Computed values

We ran r²SCAN on a Sb dopant on an Al site (Sb_{Al}) in AlAs (uncharged) and found that its Sb–As distance to the 4 nearest As neighbors is 2.76 Å and its Sb–As bond-stretching stiffness for each of the 4 As atoms closest to Sb is 4.2 eV/Å².